Crystal	System	Functional	Remark	Reaction barrier measured from the adsorbed reactant [eV]
acac ligand loss from adsorbed Ru(acac)(CO)2 to give Ru(CO)2* and acac* on Ru(10-15)	acac: acetylacetonate	optB88-vdW//rev-vdW-DF2	the same calculation in rev-vdW-DF2 missed its lab check; the barrier may be far too high, as the path may not begin at the reactant's lowest pose; DFT didn't follow the whole path	0.85
cyclo[CH(O)CHCHCHCH](ads) → CHCHCHCHCHO(ads) on Mo(110)	-	optB88-vdW//rev-vdW-DF2	the same calculation in rev-vdW-DF2 missed its lab check	0.72